[r2SCAN+rVV10] ruthenium cluster (n = 6) on a monolayer WSe2 support, lowest form found, unreacted with the surface (remark: this method missed its lab check; rests on an intact structure that is metastable against reacting with the surface; its magnetic state differs between methods): dissociation energy into adsorbed 4-atom and 2-atom clusters = 4.15 eV
[r2SCAN+rVV10] Mo(110)-supported Au6 cluster, lowest form found, unreacted with the surface (remark: this method missed its lab check; a larger cell may hold a lower, longer shape): dissociation energy into adsorbed 4-atom and 2-atom clusters = 0.28 eV
[RPBE] a 6-atom Mo cluster on Ir(111), lowest form found, unreacted with the surface (remark: the same calculation in r2SCAN+rVV10 missed its lab check; rests on an intact structure that is metastable against reacting with the surface): dissociation energy into adsorbed 4-atom and 2-atom clusters = 0.85 eV
[HSE06+D3(BJ)//r2SCAN+rVV10] Sn6 cluster adsorbed on Si(111) with 1 ML H (H to top Si atom ratio of 1:1), lowest form found, unreacted with the surface (remark: the same calculation in r2SCAN+rVV10 missed its lab check; rests on an intact structure that is metastable against reacting with the surface): dissociation energy into adsorbed 4-atom and 2-atom clusters = 3.33 eV
[PBEsol] a 6-atom Ru cluster on monolayer WS2, lowest form found, unreacted with the surface (remark: the same calculation in r2SCAN+rVV10 missed its lab check; rests on an intact structure that is metastable against reacting with the surface; its magnetic state differs between methods): dissociation energy into adsorbed 4-atom and 2-atom clusters = 2.77 eV
[r2SCAN+rVV10] Ir_6 cluster on the clean α-MoO3(010) surface, lowest form found, unreacted with the surface (remark: this method missed its lab check; rests on an intact structure that is metastable against reacting with the surface): dissociation energy into adsorbed 4-atom and 2-atom clusters = 1.90 eV
[rev-vdW-DF2] rhodium cluster (n = 6) on a monolayer MoSe2 support, lowest form found, unreacted with the surface (remark: the same calculation in r2SCAN+rVV10 missed its lab check; rests on an intact structure that is metastable against reacting with the surface): dissociation energy into adsorbed 4-atom and 2-atom clusters = 2.60 eV, dissociation energy into adsorbed 3-atom and 3-atom clusters = 3.36 eV
[PBEsol] tantalum cluster (n = 6) on a monolayer MoS2 support, lowest form found, unreacted with the surface (remark: the same calculation in r2SCAN+rVV10 missed its lab check; a much lower form may have been missed; rests on an intact structure that is metastable against reacting with the surface): dissociation energy into adsorbed 4-atom and 2-atom clusters = 5.55 eV
[RPBE] 6-atom ruthenium cluster on the (0001) surface of ruthenium, lowest form found, unreacted with the surface (remark: the same calculation in r2SCAN+rVV10 missed its lab check; a larger cell may hold a lower, longer shape): dissociation energy into adsorbed 4-atom and 2-atom clusters = 1.40 eV